r2SCAN+D3(BJ) run on MoW3S8 (space group Imm2), -1% uniaxial strain along [100] finished: lattice parameter a = 3.138 Å, length of lattice vector b = 24.78 Å, cell parameter along the c axis = 5.502 Å, theoretical density = 7.017 g/cc, mean nearest-neighbour distance = 2.398 Å, d_min(W–first shell) = 2.398 Å